Mg3PtPd [Cmcm]; rev-vdW-DF2 (remark: doubtful: it includes the strain energy of another functional's geometry); ΔEf -0.6 eV/atom
ZrIr2Zn [Fm-3m]; r2SCAN+SOC; ΔEf -0.7 eV/atom